First-principles data

crystal  space group  case  theory  remark  result  experiment
Sc2PtGe  #11  -  r2SCAN  -  ρ_calc 7.78 g/cm^3; E_compound − E_competing phases -26 meV/atom; cohesive energy 5.55 eV per atom; DOS(EF) 0.12 per eV per atom  -
Be8Sn7CAs12P4  #1  (032) slab  r2SCAN  may be polar  E_surf 0.80 J m⁻²  -
Zr2PbN  #194  -  r2SCAN+rVV10  -  total magnetic moment per atom 0.00 μ_B/atom  -
Ti3Nb2Mo  P21/m  -  r2SCAN  -  E_ads(H) from r2SCAN -1.14 eV  -
Bi3Se2Br  #65  (010) slab  r2SCAN+rVV10  perhaps lowered by a distortion  E_surf 0.24 J m⁻²  -
ScPd2Pb  #225  -  r2SCAN  -  bulk modulus K 122 GPa  -
Te2SeO7  Pmn21  -  r2SCAN+rVV10  -  ΔEf -0.94 eV per atom  -
Ag2MgSnS4  P-42m  -  r2SCAN  -  computed direct band gap 0.94 eV  -
Ca7Ce8Re8AgH48  #216  -  r2SCAN  -  ρ_calc 6.46 g/cm^3; E_compound − E_competing phases 2 meV/atom; cohesive energy 3.64 eV per atom  -
WC-type HfS  P-6m2  -  r2SCAN, quasi-harmonic to first order  -  mean linear thermal expansion coefficient at 300 K from r2SCAN 6.9 ppm/K; mean linear CTE (300–1000 K, r2SCAN) 7.5 ppm/K; r2SCAN-calculated mean Grüneisen constant at 300 K 1.52; r2SCAN thermal pressure coefficient at 300 K 3.27 MPa/K  -
AuTi5N4  #194  -  r2SCAN  -  rigidity modulus 116 GPa; Young modulus 300 GPa  -
Li2MgVSi5O13  P-1  -  r2SCAN  -  ΔEf -2.85 eV per atom  -
Nb4GaC2  #63  -  PBEsol  -  bulk modulus K 230 GPa  -
Bi2Ge2S5  #164  -  r2SCAN  -  ρ_calc 5.57 g/cm^3; E_compound − E_competing phases 99 meV/atom; cohesive energy 3.28 eV per atom  -
calcite CaCO3  #167  (10-14) slab  r2SCAN+rVV10  -  ionisation energy 6.05 eV  -
Ba7AlTa16O48  P1  -  PBEsol  the magnetic order is undecided  total magnetic moment per atom 0.01 μ_B/atom  -
HgIn2Se4  #82  -  r2SCAN+rVV10  -  ΔEf -0.58 eV per atom  -
BaMg2In2  #139  -  r2SCAN  -  ΔEf -0.42 eV per atom  -
Mg3Ga3N5  #2  (101) slab  r2SCAN  perhaps lowered by a distortion  E_surf 1.32 J m⁻²  -
EuRuIn5  #123  -  r2SCAN  -  total magnetic moment per atom 0.00 μ_B/atom  -
SrH(OH)  #11  (100) slab  r2SCAN  -  ionisation energy 5.14 eV  -
HfW15Ru48  Fmm2  -  r2SCAN  -  atomic volume 14.1 Å^3/atom  -
AgTe5  #63  (110) slab  r2SCAN+rVV10  -  E_surf 0.37 J m⁻²  -
full-Heusler Co2MnSn  -  -  r2SCAN  -  energy gain of noncollinear order over the lowest collinear state 0.0 meV per magnetic atom; noncollinear stabilization energy with the crystal structure held fixed 0.0 meV per magnetic atom; energy gain of noncoplanar order over the lowest coplanar or collinear state 0.0 meV per magnetic atom; E(trial's own order) − E(lowest order found, collinear or not) 0.0 meV per magnetic atom; net magnetic moment per magnetic atom with unconstrained spin directions 1.73 μB; magnetisation with non-collinear order allowed 1.15 T  -
IrAl2  #62  (201) slab  r2SCAN  -  E_surf 1.82 J m⁻²  -
Chevrel-phase Mo3Te4  -  -  r2SCAN+rVV10  -  rigidity modulus 16 GPa; Young modulus 42 GPa  -
Zr2TcCu  #225  -  r2SCAN  -  Wulff shape elongation 1; flatness of the Wulff construction 1; fractional area of the dominant set of symmetry-equivalent faces on the Wulff polyhedron 47 %; surface energy weighted by Wulff facet area fractions 1.939 J m⁻²; formation energy of a 5 nm nanoparticle -0.027 eV per atom; particle sphericity from the Wulff construction 0.96  -
Pb3GeTe4  Pm-3m  -  HSE06  -  computed energy band gap 0.59 eV  -
Zn2SnO4  #95  -  r2SCAN  -  ρ_calc 6.41 g/cm^3; E_compound − E_competing phases 6 meV/atom; cohesive energy 4.21 eV per atom  Zn2SnO4 (spinel, Fd-3m): density = 6.393 g/cm³ (X-ray density)
Cu2TiSe3  C2/m  -  an optimally tuned hybrid with spin-orbit coupling  -  computed energy band gap 0.75 eV  -
Ti10Si3As3  #189  -  r2SCAN  -  atomic volume 15.5 Å^3/atom  -
BaSr23Zr4O32  #65  -  r2SCAN0  -  atomic volume 17.3 Å^3/atom  -